PBEsol on r²SCAN geometries predicts that Zn_{i} migration in W (Pm-3n, cubic) (remark: not checked against measurements) has a solution energy at the highest saddle (against bulk Zn) of 6.99 eV.

harmonic transition-state theory on r²SCAN+rVV10//rev-vdW-DF2 gives the reaction TiCpCl3* → TiCpCl2* + Cl* on Si-terminated C54-TiSi2(111) precovered with 8.8 Cl per nm² (lateral cell area: 1.36 nm²) (remark: the same calculation in rev-vdW-DF2 missed its lab check on clean surfaces' barriers; the layer has a lower arrangement that the search missed; the surface itself rearranges; counts from the reactant's rearranged layer; the top may be too high, as its layer is in a higher form than the reactant's; the search may have missed a lower arrangement of the layer; may include a further rebuilding of the surface; no saddle, and the path may rise further; may be too fast, as any rise to the separated fragments isn't counted) a log10 of the reaction probability per collision from the gas (300 °C, if the layer doesn't block it) of -19.7.

ωB97M-V/SMD//B3LYP-D4 with 12 explicit outer waters predicts that the aqueous complexation reaction [Rh(H2O)6]3+ + C3H4N2 = [Rh(C3H4N2)(H2O)5]3+ + H2O (ligand, in any protonation state: pyrazole) (remark: this method missed its lab check; the method's mean absolute error on like measurements is 2.5 log units) has a log10 of the binding constant at 25 °C of 11.0 and a standard Gibbs energy of reaction at 25 °C of -62.5 kJ/mol.

r²SCAN ΔSCF predicts that an In atom (with a share of the trapped electrons; neighbours O at 2.03, 2.18 and 2.26 Å; nearest metal In at 2.77 Å; 2.91 Å from the defect) at interstitial H (charge -1; as a hydroxyl; nearest metals In at 2.7 Å, In at 2.8 Å, In at 2.9 Å, In at 3.2 Å and In at 3.7 Å) in amorphous In2O3 (a-In2O3) (remark: not checked against measurements; a learned potential made the glass; metals trap two of the electrons, and in HSE06 such forms are almost never as stable as charge +1; without the cell's charged background, about 0.2 eV higher per unit of positive charge) has a core-level In 3d binding-energy shift (relative to its element's mean in the defect-free film) of 0.19 eV.

DFT-HSE06 predicts that oxygen vacancy near the GeO2/Ge(001) interface (4.8 Å from interface 1 in a-GeO2, coordinated by 2 Ge) (remark: one site in one model; one charge is only metastable; this method missed its lab check; includes rebonding) has a vertical level above valence band of Ge (charge -1 to 0) of 0.09 eV, a relaxation energy after the vertical transition (charge -1 to 0) of 1.20 eV and a mass-weighted displacement ΔQ between the charge states (0/-1) of 6.8 amu^½ Å.

DFT-r2SCAN gives an unsupported (111) film with a thickness of 1.78 nm, made of OsSi (Pm-3m, cubic) (21-layer slab, Si-terminated on both sides) a relaxed interlayer spacing (layers 1 and 2 from the top) of 0.850 Å, a relaxed interlayer spacing (layers 2 and 3 from the top) of 0.603 Å and a relaxed interlayer spacing (layers 3 and 4 from the top) of 1.065 Å.

DFT-r2SCAN predicts that an extra Y atom in amorphous TiO2 (charge +3, mean over cells) (remark: a learned potential made the glass) has a Bader charge of Y (at the start of migration) of 2.32 e, a net spin moment (at the start of migration) of 0.0 μB, a distance from Y to its nearest atom (at the start of migration) of 2.23 Å and a strain energy of the glass (at the start of migration) of 2.52 eV.

r²SCAN+rVV10 predicts that the etch step *OH + *OH → *O + H2O(g) (H2O forming from OH and a neighbouring OH; once the site has reacted with 2 HF) on bare monoclinic ZrO2(-111) (1.33 nm² cell) (remark: not checked against measurements; the initial surface may have a lower form) has a reaction energy (to the separated products) of 2.86 eV and a reaction energy (to the adsorbed products, before desorption) of 1.02 eV.

transition-state theory on HSE06-D3(BJ)//r²SCAN+rVV10 predicts that the etch step (*Ge)3GeH + N2O(g) → (*Ge)2GeH-O-*Ge + N2(g) (N2O inserting O into the Ge-Ge back bond) on hydrogen-terminated germanium (111) with one Ge-H bond per top-layer atom (1.25 nm² slab model) (remark: r2SCAN+rVV10 missed its lab check on barriers; a lower path may exist) has a log10 of the rate of crossing the barrier in s⁻¹ (from the gas at 1 Torr, per free site, 25 °C) of -35.4, a log10 of the rate of crossing the barrier in s⁻¹ (from the gas at 1 Torr, per free site, 250 °C) of -18.6, a log10 of the rate of crossing the barrier in s⁻¹ (from the gas at 1 Torr, per free site, 600 °C) of -9.5, a log10 of the rate constant of crossing the barrier in s⁻¹ (from the adsorbed state, 25 °C) of -28.4 and a log10 of the rate constant of crossing the barrier in s⁻¹ (from the adsorbed state, 250 °C) of -10.8.

HISS gives Ru on Ti's site in tetragonal SrTiO3 (I4/mcm) (net spin 2 μB at charge +2 and 3 μB at charge +1) (remark: depends on the cell's size; the host itself traps this carrier about as well; may include a distortion of the host itself; this method missed its lab check) a transition level above valence band (+2/+1) of 0.43 eV and a transition level below conduction band (+2/+1) of 3.63 eV.

DFT-HSE06 gives Ni incorporated on the Al sublattice in AlN (charge -1, spin 1, about Cs symmetry, nucleus: Ni with 4 N at 2.01 to 2.03 Å, part of the defect and with the most spin) (remark: not checked against measurements) a quadrupole coupling eQVzz/h of ⁶¹Ni of -32.1 MHz and a field-gradient asymmetry η of 0.67.

LAK on r²SCAN geometries gives an O atom (bonded to 2 In and 2 Zn at 2.04 to 2.15 Å) in amorphous oxide of In and Zn in the atomic ratio 1:2 (defect-free, melt-quenched sample 3) (remark: such values missed their lab check; a learned potential made the glass) a quadrupole coupling C_Q of ¹⁷O of 1.52 MHz.

RPBE//rev-vdW-DF2 gives the reaction Pt(CH2CHCH2)2* → Pt(CH2CHCH2)* + CH2CHCH2* on Si-terminated PtSi(011) (axes b < a < c) precovered with 17.7 Pt per nm² (lateral cell area: 1.58 nm²) (remark: the surface itself rearranges) an activation barrier from the adsorbed reactant of 0.11 eV and an energy of the transition state relative to the gas-phase reactant of -1.40 eV.

DFT-r2SCAN predicts that an O atom (bonded to 2 In, 1 Ga and 1 Zn; 3.79 Å from the defect) at an O vacancy (charge 0; the missing O was bonded to 2 Ga; nearest metals Ga at 1.7 Å, Ga at 1.7 Å, Zn at 2.7 Å, Ga at 2.9 Å and Zn at 3.1 Å) in amorphous InGaZnO_x (In/Ga/Zn molar ratio 1/4/1) (remark: such values missed their lab check; a learned potential made the glass) has a quadrupole coupling C_Q of ¹⁷O of -2.40 MHz and a field-gradient asymmetry η of 0.62.

RPBE//rev-vdW-DF2 gives the reaction HCl* → Cl* + H* on Si-terminated Mo3Si(110) precovered with 8.9 C per nm² (1.35 nm² cell) (remark: the surface itself rearranges; may include a further rebuilding of the surface; the clean surface's value is doubtful) an energy of the transition state less that on the clean surface, both relative to the gas of 0.35 eV.

r²SCAN+rVV10 gives the reaction H2O(g) + C2H5* → OH* + C2H6(g) (exchange with a surface group; the molecule's H atom bonds to the surface group's C atom, and the rest of the molecule stays on the surface) at a surface Ga atom on otherwise clean GaN(11-20) surface (N-H at a neighbouring site, 1.14 nm² periodic surface cell) (remark: not checked against measurements) an adsorption energy before reaction (negative if bound) of -1.56 eV, a reaction energy (from the separated reactants to the separated products) of -0.21 eV, a reaction energy (from the separated reactants to the separated products, at the best site found) of -0.97 eV, a reaction energy (from the separated reactants to the adsorbed products, before desorption) of -0.76 eV and a desorption energy of the gaseous product of 0.55 eV.

RPBE//rev-vdW-DF2 gives BH3* dissociation into BH2* + H* on the Ir(111) surface at an acac coverage of 1.9 nm⁻² (1.61 nm² cell, acac: acetylacetonate) (remark: the saddle is mainly another motion than the bond's breaking; further bonds break past the saddle; the top lies below the separated reactants or products) an activation barrier from the adsorbed reactant of -0.16 eV and a reverse activation barrier from the separately adsorbed products of -0.11 eV.

DFT-HSE06 predicts that the O-vacancy pair (O_{N}–V_{N}) in c-BN (charge +1, spin 1/2, about Cs symmetry, nucleus: B with 3 N at 1.54 to 1.61 Å and 1 B at 1.93 Å, 1.93 Å from the atom with the most spin) (remark: this charge is never the stable one) has a quadrupole coupling eQVzz/h of ¹¹B of 0.74 MHz, a field-gradient asymmetry η of 0.32, a net spin on the atom (in its Voronoi cell) of 0.169 electrons, a net s spin on the atom (in its PAW sphere) of 0.021 electrons and a net p spin on the atom (in its PAW sphere) of 0.100 electrons.

RPBE gives H diffusion along the (10-12)[1-210] symmetric tilt grain boundary in hcp Ru (remark: the same calculation in r2SCAN missed its lab check) a segregation energy from its most stable site in bulk Ru (negative if bound) of -0.08 eV.

DFT-r2SCAN predicts that wurtzite AlN with Hf on 6.25% of the cation sites and compensating vacancies on 2.08% of the cation sites ((0001) film at +2% biaxial strain, one quasi-random Al44Hf3N48 cell, uniform polarization reversal through the layered hexagonal structure) (remark: the same calculation in r2SCAN+rVV10 missed its lab check; real films switch at far lower fields) has an intrinsic coercive field from the path's steepest slope (forward) of 22.1 MV/cm and an intrinsic coercive field from the path's steepest slope (backward) of 22.3 MV/cm.

HSE06 ΔSCF on r²SCAN+rVV10 geometries gives a surface O atom (bonded to 2 Hf; level with the adsorbate-free surface's top heavy atom) beside intact adsorbed iPrOH on clean (001) face of HfO2 in the monoclinic phase (adsorption density 0.95 nm⁻²) (remark: its lab check passed, but had no case like this; the surface is metastable, as it has a lower form; at best metastable, as a reacted form is lower; a bond of the surface opens) a core-level O 1s binding energy (from the vacuum level of the adsorbate-free surface, calibrated to one measured line) of 534.93 eV and a core-level O 1s binding-energy shift (relative to the substrate's own line) of -1.12 eV.

PBEsol ΔSCF on HSE06 geometries gives a Si atom (bonded to 3 N at 1.67 to 1.74 Å and 1 O at 1.87 Å; 1.9 Å from the defect's centre; 2.1 Å into the amorphous Si2N2O from the interface) at an N vacancy (charge +1; 2.7 Å into the amorphous Si2N2O from the interface) in a stack of Si2N2O on (001) silicon (remark: atoms' shifts narrowly missed their lab check; one small model of the interface; atoms move off their sites; the frozen core made Si's shifts 12% too large in test molecules; includes this model's interface dipole) a core-level Si 2p binding-energy shift (relative to the mean line inside the Si without the defect) of 3.40 eV, an initial-state part of the Si 2p shift (relative to the mean line inside the Si without the defect) of 2.26 eV and a final-state (screening) part of the Si 2p shift (relative to the mean line inside the Si without the defect) of 1.14 eV.

binary-encounter-Bethe (BEB) theory on G0W0 levels//ωB97X-D3(BJ) gives gaseous AlCl2(OCH2CF3) (name: dichloro(2,2,2-trifluoroethoxo)aluminium) (remark: not checked against measurements) an electron energy at the peak of the ionization cross section of 86 eV.

r²SCAN ΔSCF on HSE06 geometries gives a Ga atom (bonded to 2 O at 1.85 to 1.88 Å and 2 As at 2.43 to 2.44 Å; 1.9 Å from the defect's centre; 1.0 Å into the In0.5Ga0.5As from the interface) at an O vacancy (charge 0; at the interface) in a stack of Al2O3 on cation-terminated In0.5Ga0.5As(001) (remark: atoms' shifts narrowly missed their lab check; one small model of the interface; the alloy is an ordered stand-in; includes a wider rearrangement of the stack; its carriers may lie in a trap of the stack's own; atoms move off their sites) a core-level Ga 2p binding-energy shift (relative to the same atom without the defect) of -0.19 eV.